Formula; Functional; Trap depth of the first electron [eV]; Vertical excitation energy of the first trapped electron to the conduction band edge [eV]
fourfold-coordinated vacancy adjacent to Sn in HfO2 at Δμ(O) = −2 eV; VASP (HSE06 single points, Freysoldt); 2.55; 4.35